Computed values

r2SCAN meta-GGA gives In3Mg5Sr2 in C222, orthorhombic a DOS near EF (about ±0.4 eV) of 0.432 states/eV per atom.
r2SCAN meta-GGA predicts that the (110) facet of AlMg3Sr4 in P4/mmm, tetragonal (5.7 Å film) has a γ_surf of 0.51 J/m2.
r²SCAN+rVV10 gives the (100) facet of Ni4Pd4Rh in I4/mmm, tetragonal (7.9 Å film) a DOS near EF (about ±0.2 eV) of 0.745 states/eV per atom, a spin polarisation near the Fermi level of -62.72 % and a highest spin magnetic moment among all atomic sites of 1.095 Bohr magnetons.
r2SCAN meta-GGA gives a neutral Ba vacancy (4-fold site) in Ba5Mg4In4 in P-1 (26-atom cell, from the pure elements) a ΔEf of 0.96 eV.